According to r²SCAN ΔSCF on r²SCAN+rVV10 geometries, a surface Ga atom (bonded to 3 As, and to O of the adsorbate; 0.4 Å below the adsorbate-free surface's top heavy atom) beside reacted H2O2 (split into OH (on As) and OH (on Ga)) on pristine In₀.₅Ga₀.₅As (110) facet (areal coverage of 0.69 per square nanometer) (remark: its lab check passed, but had no case like this; the alloy is an ordered stand-in; its calibration, in a metal, may not carry over; other products may be lower) has a core-level Ga 2p3/2 binding energy (from the vacuum level of the adsorbate-free surface, calibrated to one measured line) of 1121.33 eV.

According to r²SCAN ΔSCF on r²SCAN+rVV10 geometries, a Ga atom (in C4H10Ga; bonded to 2 C, and to 2 Cl of the surface) of reacted GaEt3 (split into C4H10ClGa (with Cl from the slab, on Cl) and C2H5 (on Ge)) on Si₀.₅Ge₀.₅(100)-(2×1) slab whose dimer atoms each carry one Cl (areal coverage of 0.82 per square nanometer) (remark: its lab check passed, but had no case like this; one random arrangement of the alloy; its calibration, in a metal, may not carry over; other products may be lower) has a core-level Ga 2p3/2 binding energy (from the vacuum level of the adsorbate-free surface, calibrated to one measured line) of 1122.81 eV.

At the HSE06 ΔSCF on r²SCAN+rVV10 geometries level, a surface Ga atom (bonded to 2 As, and to 2 O of the adsorbate; 0.3 Å below the adsorbate-free surface's top heavy atom) beside intact adsorbed RuO4 on pristine GaAs (110) facet (areal coverage of 0.74 per square nanometer) (remark: its lab check passed, but had no case like this; partly dissociated, with a bond stretched by over 18%; its calibration, in a metal, may not carry over; a bond of the surface opens) shows a core-level Ga 2p3/2 binding energy (from the vacuum level of the adsorbate-free surface, calibrated to one measured line) of 1121.84 eV.

At the r²SCAN ΔSCF on r²SCAN+rVV10 geometries level, a surface Ga atom (bonded to 3 O, and to N of the adsorbate; 1.4 Å below the adsorbate-free surface's top heavy atom) beside the adsorbed product of the step O-H* + O-Zr(C5H5)(NMe2)2* → (O)2Zr(C5H5)(NMe2)* + HNMe2 (earlier: ZrCp(NMe2)3 binds at O-H and loses NMe2 as HNMe2) on amorphous InGaZnO4 with 6.9 OH per nm² (coverage 0.86 per nm²) (remark: its lab check passed, but had no case like this; one small patch, and a learned potential made the glass; the surface is metastable, as it has a lower form; its calibration, in a metal, may not carry over; the product may have lower forms) shows a core-level Ga 2p3/2 binding energy (from the vacuum level of the adsorbate-free surface, calibrated to one measured line) of 1122.72 eV.

According to HSE06 ΔSCF on r²SCAN+rVV10 geometries, a surface Ga atom (bonded to 4 O, and to F of the adsorbate; 1.8 Å below the adsorbate-free surface's top heavy atom) beside intact adsorbed MoF6 on hydroxylated (010) face of beta-Ga₂O₃ bearing 5.8 terminal and 5.8 bridging OH groups per square nanometer (areal coverage of 0.73 per square nanometer) (remark: its lab check passed, but had no case like this; its calibration, in a metal, may not carry over; at best metastable, as a reacted form is lower; a bond of the surface opens) has a core-level Ga 2p3/2 binding energy (from the vacuum level of the adsorbate-free surface, calibrated to one measured line) of 1123.16 eV.

According to r²SCAN ΔSCF on r²SCAN+rVV10 geometries, a surface Ga atom (bonded to 3 N, and to O of the adsorbate; level with the adsorbate-free surface's top heavy atom) beside intact adsorbed CoCp(CO)2 on pristine GaN (101̄0) facet (areal coverage of 1.01 per square nanometer) (remark: its lab check passed, but had no case like this; its calibration, in a metal, may not carry over) has a core-level Ga 2p3/2 binding energy (from the vacuum level of the adsorbate-free surface, calibrated to one measured line) of 1122.06 eV.

According to HSE06 ΔSCF on r²SCAN+rVV10 geometries, a Ga atom (bonded to 3 C, and to O of the surface) of intact adsorbed GaMe3 on HfO₂(001) (monoclinic, clean surface) (areal coverage of 0.95 per square nanometer) (remark: its lab check passed, but had no case like this; the surface is metastable, as it has a lower form; its calibration, in a metal, may not carry over) has a core-level Ga 2p3/2 binding energy (from the vacuum level of the adsorbate-free surface, calibrated to one measured line) of 1122.13 eV.

According to PBEsol ΔSCF on r²SCAN+rVV10 geometries, a Ga atom (in ClGa; bonded to Cl, and to 2 O of the surface) of the adsorbed product of the step O-GaCl2* + H → O-GaCl* + HCl (earlier: GaCl3 monomer binds at O-H and loses Cl as HCl) on SiO₂(101) (α-cristobalite, single SiOH: 4.9 nm⁻²) (areal coverage of 0.61 per square nanometer) (remark: its lab check passed, but had no case like this; its calibration, in a metal, may not carry over; the product may have lower forms; about the mean of a spin-split line) has a core-level Ga 2p3/2 binding energy (from the vacuum level of the adsorbate-free surface, calibrated to one measured line) of 1123.95 eV.

At the r²SCAN ΔSCF on r²SCAN+rVV10 geometries level, a Ga atom (bonded to 3 C, and to O of the surface) of intact adsorbed GaEt3 on F-terminated amorphous Al₂O₃ (7.2 F nm⁻²) (areal coverage of 0.90 per square nanometer) (remark: its lab check passed, but had no case like this; one small patch, and a learned potential made the glass; the surface is metastable, as it has a lower form; its calibration, in a metal, may not carry over; a bond of the surface opens) shows a core-level Ga 2p3/2 binding energy (from the vacuum level of the adsorbate-free surface, calibrated to one measured line) of 1123.86 eV.

At the HSE06 ΔSCF on r²SCAN+rVV10 geometries level, a Ga atom (in C2H6Ga; bonded to 2 C, and to Ge of the surface) of reacted GaMe3 (split into C2H6Ga (on Ge) and CH3 (on Ge)) on H–Ge(100)(2×1) with one Ge–H bond per dimer atom (areal coverage of 0.78 per square nanometer) (remark: its lab check passed, but had no case like this; its calibration, in a metal, may not carry over; other products may be lower) shows a core-level Ga 2p3/2 binding energy (from the vacuum level of the adsorbate-free surface, calibrated to one measured line) of 1121.93 eV.